Cs2LiAcBr6 (space group Fm-3m); r2SCAN+rVV10; lowest zone-center optical phonon frequency -21 cm⁻¹; max. Gamma-point phonon frequency (incl. LO/TO splitting) 259 cm⁻¹
ordered Cs0.5Rb0.5Cl (space group P4/mmm, tetragonal); r2SCAN+rVV10; lowest zone-center optical phonon frequency 51 cm⁻¹; max. Gamma-point phonon frequency (incl. LO/TO splitting) 173 cm⁻¹
B1 PbTe; r2SCAN+rVV10; lowest zone-center optical phonon frequency 35 cm⁻¹; max. Gamma-point phonon frequency (incl. LO/TO splitting) 119 cm⁻¹
Cu4CaSrS4 (space group P-3m1, trigonal); r2SCAN+rVV10; lowest zone-center optical phonon frequency 32 cm⁻¹; max. Gamma-point phonon frequency (incl. LO/TO splitting) 345 cm⁻¹
P4N4Br8 (space group I-4, tetragonal); r2SCAN+rVV10; lowest zone-center optical phonon frequency 29 cm⁻¹; max. Gamma-point phonon frequency (incl. LO/TO splitting) 1274 cm⁻¹
Cu2Sr3H9 (space group P-3m1, trigonal); r²SCAN; lowest zone-center optical phonon frequency -256 cm⁻¹; highest Γ-point phonon frequency without LO–TO splitting 1344 cm⁻¹
VO2F (space group Cmcm, orthorhombic); r2SCAN+rVV10; lowest zone-center optical phonon frequency 47 cm⁻¹; max. Gamma-point phonon frequency (incl. LO/TO splitting) 1137 cm⁻¹
CsNiI3 (space group Pm-3m); r2SCAN+rVV10; lowest zone-center optical phonon frequency 52 cm⁻¹; highest Γ-point phonon frequency without LO–TO splitting 105 cm⁻¹
H2IBrO2 (space group P1, triclinic); r2SCAN+D4; lowest zone-center optical phonon frequency 59 cm⁻¹; max. Gamma-point phonon frequency (incl. LO/TO splitting) 3628 cm⁻¹
Be3O2F2 (space group Cmc21); r2SCAN+rVV10; lowest zone-center optical phonon frequency 128 cm⁻¹; max. Gamma-point phonon frequency (incl. LO/TO splitting) 1097 cm⁻¹
NiMgLiH6 (space group F-43m, cubic); r²SCAN; lowest zone-center optical phonon frequency 197 cm⁻¹; highest Γ-point phonon frequency without LO–TO splitting 1814 cm⁻¹
MoP3S2 (space group P-3m1, trigonal); r2SCAN+rVV10; lowest zone-center optical phonon frequency 18 cm⁻¹; max. Gamma-point phonon frequency (incl. LO/TO splitting) 559 cm⁻¹
Ga2Rh3Sr (space group P6/mmm, hexagonal); r²SCAN; lowest zone-center optical phonon frequency 59 cm⁻¹; highest Γ-point phonon frequency without LO–TO splitting 274 cm⁻¹
Cs2MgRuC6N6 (space group Fm-3m, cubic); r2SCAN+rVV10; lowest zone-center optical phonon frequency -31 cm⁻¹; max. Gamma-point phonon frequency (incl. LO/TO splitting) 2218 cm⁻¹
ordered In0.75Ga0.25Br (space group Pmm2, orthorhombic); r2SCAN+rVV10; lowest zone-center optical phonon frequency -30 cm⁻¹; max. Gamma-point phonon frequency (incl. LO/TO splitting) 160 cm⁻¹
B8Se12S3I6 (space group P2_1/m, monoclinic); r2SCAN+rVV10; lowest zone-center optical phonon frequency 5 cm⁻¹; max. Gamma-point phonon frequency (incl. LO/TO splitting) 959 cm⁻¹
AuCl (space group P2_1/m, monoclinic); r2SCAN+D4; lowest zone-center optical phonon frequency 15 cm⁻¹; highest Γ-point phonon frequency without LO–TO splitting 329 cm⁻¹
AgBrCl (space group C2/m); r2SCAN+rVV10; lowest zone-center optical phonon frequency 34 cm⁻¹; max. Gamma-point phonon frequency (incl. LO/TO splitting) 249 cm⁻¹
VZnTlO4 (space group P6_3, hexagonal); r²SCAN; lowest zone-center optical phonon frequency -10 cm⁻¹; highest Γ-point phonon frequency without LO–TO splitting 945 cm⁻¹
H3IO2 (space group P-1, triclinic); r2SCAN+D4; lowest zone-center optical phonon frequency 32 cm⁻¹; max. Gamma-point phonon frequency (incl. LO/TO splitting) 3710 cm⁻¹
CrBO3 (space group R-3c); r2SCAN+U; lowest zone-center optical phonon frequency 274 cm⁻¹; highest Γ-point phonon frequency without LO–TO splitting 1263 cm⁻¹
PdHgSe2 (space group C2/m, monoclinic); r2SCAN+rVV10; lowest zone-center optical phonon frequency 49 cm⁻¹; max. Gamma-point phonon frequency (incl. LO/TO splitting) 241 cm⁻¹
rhombohedral AsI3 (space group R-3); r2SCAN+D4; lowest zone-center optical phonon frequency 38 cm⁻¹; max. Gamma-point phonon frequency (incl. LO/TO splitting) 216 cm⁻¹
ZnMg4CaP4 (space group P3m1, trigonal); r2SCAN+rVV10; lowest zone-center optical phonon frequency 84 cm⁻¹; max. Gamma-point phonon frequency (incl. LO/TO splitting) 412 cm⁻¹